r²SCAN predicts that Ag4RhF7 (F-43m) has a Pugh's ductility index (B/G) of 17.7, a longitudinal sound velocity of 3.77 km/s, a transverse elastic wave velocity vt of 0.86 km/s, an average elastic wave velocity vm of 0.99 km/s, a characteristic Debye temperature Θ of 111 K and a minimal lattice thermal conductivity (k_min) of 0.44 W/m·K. r²SCAN gives Al3Ga3Nb2 (P-4m2) a 450 nm reflectance of 53 %, a 550 nm reflectance of 51 %, a 633 nm reflectance of 52 % and a 650 nm reflectance of 52 %. r²SCAN gives CoCeH6 (R-3m) an energy above hull (E_hull) of 0.0 meV atom⁻¹, an atomization energy per atom of 3.28 eV atom⁻¹ and a crystal density of 5.24 g cm⁻³. r²SCAN+U gives Ac3CeO6 (R-3) a calculated direct gap Eg^dir of 0.45 eV and a bandgap calculated with spin–orbit coupling (SOC) of 0.40 eV.